{"compound": "Zr₂TiN", "space_group": "P6₃/mmc, no. 194", "system": "(0001) facet", "method": "the study of adsorption in HSE06 (starting from r2SCAN's structures)", "HSE06 adsorption energy of CO [eV]": -3.733}
{"compound": "Zn₃BeTe₄", "space_group": "P4̄3m, no. 215", "system": "(100) facet", "method": "the study of adsorption in HSE06 (starting from r2SCAN+rVV10's structures)", "HSE06 adsorption energy of CO [eV]": -0.11}
{"compound": "BaLaCuS₃", "space_group": "Pnma, no. 62", "system": "(101) facet", "method": "the study of adsorption in HSE06 (starting from r2SCAN's structures)", "HSE06 adsorption energy of CO [eV]": -0.55}
{"compound": "PbSb2O6-type calcium metaantimonate", "system": "(0001) facet", "method": "the study of adsorption in HSE06 (starting from r2SCAN's structures)", "HSE06 adsorption energy of CO [eV]": -0.35}
{"compound": "stannite CuZn₂InSe₄", "system": "(102) facet", "method": "the study of adsorption in HSE06 (starting from r2SCAN's structures)", "HSE06 adsorption energy of CO [eV]": -0.51}
{"compound": "Ca₄Au₃Ga", "space_group": "Pmm2, no. 25", "system": "(001) facet", "method": "the study of adsorption in HSE06 (starting from r2SCAN's structures)", "HSE06 adsorption energy of CO [eV]": -0.67}
{"compound": "Mg₂ZnTe₃", "space_group": "Cc, no. 9", "system": "(010) facet", "method": "the study of adsorption in HSE06 (starting from r2SCAN's structures)", "HSE06 adsorption energy of CO [eV]": -0.39}
{"compound": "CuPtSbS₂", "space_group": "Cmc2₁, no. 36", "system": "(010) facet", "method": "the study of adsorption in HSE06 (starting from r2SCAN+rVV10's structures)", "HSE06 adsorption energy of CO [eV]": -0.66}
{"compound": "Ru₂Pt", "space_group": "R3̄m, no. 166", "system": "(0001) facet", "method": "the study of adsorption in HSE06 (starting from r2SCAN's structures)", "HSE06 adsorption energy of CO [eV]": -1.391}
{"compound": "tetradymite-type Sb2Te2Se", "space_group": "R-3m", "system": "(11-20) surface, slab: large", "method": "the study of adsorption in HSE06 (starting from r2SCAN+rVV10's structures)", "HSE06 adsorption energy of CO [eV]": -0.02}
{"compound": "NaSbI4", "space_group": "C2/m", "system": "(100) surface", "method": "the study of adsorption in HSE06 (starting from r2SCAN+rVV10's structures)", "HSE06 adsorption energy of CO [eV]": -0.01}
{"compound": "tetragonal copper cadmium germanium selenide", "system": "(110) facet, slab: large", "method": "the study of adsorption in HSE06 (starting from r2SCAN's structures)", "HSE06 adsorption energy of CO [eV]": -0.63}
{"compound": "KGaSb₄", "space_group": "Pnma, no. 62", "system": "(101) facet", "method": "the study of adsorption in HSE06 (starting from r2SCAN's structures)", "HSE06 adsorption energy of CO [eV]": -0.14}
{"compound": "GaAs (gallium arsenide)", "system": "(110) facet", "method": "the study of adsorption in HSE06 (starting from r2SCAN's structures)", "HSE06 adsorption energy of CO [eV]": -0.23}
{"compound": "Ba₂InO₃F", "space_group": "P4/nmm, no. 129", "system": "(001) facet", "method": "the study of adsorption in HSE06 (starting from r2SCAN's structures)", "HSE06 adsorption energy of CO [eV]": -0.07}
{"compound": "ZnO (zinc oxide)", "system": "(112̄0) facet, slab: large", "method": "the study of adsorption in HSE06 (starting from r2SCAN's structures)", "HSE06 adsorption energy of CO [eV]": -0.35}